{"compound": "IrTc", "space_group": "P-6m2, No. 187", "method": "r2SCAN", "calculated energy gap [eV]": 0.00}